DFT results

At the HSE06 level, Al2Ti2SnSi2O13 [P312, #149] (temperature: 300) shows a c-axis lattice thermal conductivity at 300 K from the Boltzmann transport equation with HSE06 of 10.81 W/(m·K).